DFT-PBEsol gives sylvanite (AuAgTe₄) an energy of formation of -0.07 eV per atom.

BEEF-vdW gives orthorhombic Rb₂GeClBr₃ in Immm, No. 71 an energy of formation of -1.52 eV per atom.

SCAN gives orthorhombic TiMo₂Al in Ama2, No. 40 (remark: doubtful: it includes the strain energy of another functional's geometry) an energy of formation of -0.28 eV per atom.

rMS-RPBEl gives NbPtSi in P4/nmm an energy of formation of -0.69 eV per atom.